Computed values

TlCsF2 (space group P4/mmm) was studied in DFT-LDA, where its volume per atom equals 22.3 Å^3/atom.
Within PBE+D3(BJ), W3NbS2Se6 (space group Cm) (+1.6% biaxial strain in the (001) plane, other dimensions held) is found to have an average nearest-neighbor distance ⟨d_NN⟩ of 2.485 Å, a distance from sulfur to the closest atom in its first coordination shell of 2.412 Å and a maximum first-shell bond length around sulfur of 2.455 Å.
Hg3CdS2Se2 (space group P3m1) was studied in HSE06 hybrid DFT, where its computed minimum vertical band gap equals 0.237 eV.
Within PBE0@PBE, LuLaO2S (space group P3m1) (+1.5% biaxial strain in the (0001) plane, other dimensions held) is found to have a computed band gap E_g of 4.73 eV.
Within DFT (PBEsol), alpha-Ga (+1% biaxial strain in the (100) plane) (remark: doubtful: the k-mesh, or the interpolation on it, may be too coarse) is found to have an energy relative to the unstrained structure of 0.833 meV/atom and an avg. in-plane stress (+ = tension) of 0.648 GPa.
Si2N2O (space group Cmc21) was studied in DFT (PBEsol), where its computed minimum vertical band gap equals 4.915 eV.
Within revTPSS, a two-dimensional crystal of BiAsSe2Te is found to have an IP of 5.57 eV.
Within DFT (PBE), RuCoPdSi6 (space group I4mm) (+2.4% biaxial strain in the (110) plane) is found to have an out-of-plane strain normal to (110) of -3.066 %.
Within DFT (PBEsol), InGaAsBi (space group Pmm2) (remark: without LO-TO splitting) is found to have an ω_max(Γ) of 209 cm-1.
Within GW (G₀W₀@PBEsol), SnSiO4 (space group Cmmm) (-3% biaxial strain in the (001) plane, other dimensions held) is found to have a computed minimum vertical band gap of 5.162 eV.
Within DFT-LDA, Ti2W2SeSTe6 (space group Pm) is found to have a ΔE_f of -0.46 eV/atom.
cubic perovskite TiBaO3 was studied in PET-OMat-S (machine-learned potential), where its wavenumber of the lowest-lying optical phonon at the Brillouin zone centre (negative if imaginary) equals -254.5 cm-1.
W3NbCN3 (space group Cm) (+1.5% biaxial strain in the (001) plane) was studied in MACE-MPA-0 (machine-learned potential), where its energy relative to the unstrained structure equals 9.501 meV/atom and its avg. in-plane stress (+ = tension) equals 9.664 GPa.
Within MACE-MPA-0 (machine-learned potential), In4AuPdSb4 (space group C222) is found to have a ΔE_f of -0.12 eV/atom.
Y2Tl2S3O (space group Pm) (-2% biaxial strain in the (001) plane) was studied in r²SCAN+rVV10, where its harmonic average of the effective mass of holes over crystal directions equals 0.413 mₑ.
Within SCAN, SrCs3 (space group Pm-3m) (on the lattice of Rb3Sr) is found to have an electronic density of states near the Fermi level (within about 0.2 eV) of 1.280 states/eV per atom and a mean carrier speed at the Fermi energy of 3.045 10⁵ m/s.